DFT results

[r²SCAN] Y2MoO3(SeO3)3 [P-1]: formation energy = -2.1 eV per atom
[r²SCAN] YScWO6 [P-31c]: formation energy = -3.2 eV per atom
[r²SCAN] hexagonal gadolinium trihydroxide: formation energy = -2.1 eV per atom
[r²SCAN] V-Au compound VAu2 [No. 71]: formation energy = -0.2 eV per atom